| Formula | Symmetry | Method | Remark | Energy relative to the composition-weighted average of Na2AgCl3 and Na2CuCl3 in their I4/mmm forms [meV per atom] |
|---|---|---|---|---|
| AgCl6CuNa4 | No. 65 | r²SCAN | doubtful: the cell and its end members may not have kept one structure | 0.873 |